Simulation summary

crystal  space group  system  method  ionization energy [eV]
BaZn(CO3)F2  P63/m  (10-10) surface, ending in half a plane of Ba over O, from the bulk band edges  DFT-r2SCAN  6.25
BaTi10O20  P-1  (01-1) surface, ending in Ba over 5 O, from the bulk band edges  DFT-HSE06  4.31
strontium chromium molybdenum oxide Sr$_{2}$CrMoO$_{6}$  C2/m  (20-1) face, half a plane of Cr termination above 2 O, from the bulk band edges  r²SCAN+U  3.15
UCr2Ba4S9  P321, trigonal  (10-11) face, top layer BaS, then BaS and Cr, from the bulk band edges  r²SCAN+rVV10  4.28
strontium yttrium iron oxide Sr$_{3}$YFeO$_{6}$  R-3c  (11-20) face, 2 Sr termination above 2 O, from the bulk band edges  r²SCAN+U  3.48
(101)-oriented La$_{2}$OSe$_{2}$ surface  Pnma  Se (out of LaSe) termination above La (out of LaSe) and Se, from the bulk band edges  DFT-HSE06  6.20
chiolite (Na$_{5}$Al$_{3}$F$_{14}$)  -  (100) face, 2 Na termination above half a plane of F and 2 F, from the bulk band edges  DFT-HSE06  8.47
Hg3Te2Br2  I213  (100) surface, ending in half a plane of Br over half a plane of Hg, half a plane of Br and Hg, from the bulk band edges  r²SCAN+rVV10  6.68